Sc₂Ni₂Si (Immm); PET-OMat-S (machine-learned potential); ΔEf: -0.7 eV/atom